Calculated properties

Crystal; System; Theory; Remark; ρ [g/cc]
Y/Cl co-substituted tetragonal ZrO₂ of space group P42/nmc, with Y on 3.12% of cation sites and Cl on 1.56% of anion sites; zero stress, one Zr₃₁YO₆₃Cl special quasirandom structure (SQS); r2SCAN+rVV10; the tetragonal cell is distorted, and is tetragonal only on average; 5.981
Ru₅₄W₃₆N₁₀ in the amorphous state; formed by rapid cooling of the melt; PBEsol; "not fully relaxed; a learned potential made the glass"; 14.7